We ran HSE06 on rhombohedral NaRhF6 (space group R-3, no. 148) and found that its formation energy from the elements is -1.83 eV/atom.

We ran MS-PBEl on InAlP$_2$ (space group #122) (+1.5% biaxial strain in the (001) plane) and found that its calculated minimum vertical band gap is 1.888 eV. Measurements on Al0.5In0.5P (alloy, F-43m) find a smallest direct gap of 2.61 eV (film, 6e+17 carriers per cm³, p-type cladding layer in laser structure, photoreflectance).

We ran PBEsol on YRu$_2$GeP (space group #107) (remark: without LO-TO splitting) and found that its highest Γ-point phonon frequency is 392 cm-1.

When ScBiSbInO$_6$ (space group #146) (at 4 GPa) is calculated with HSE06, the calculated minimum vertical band gap is 4.063 eV.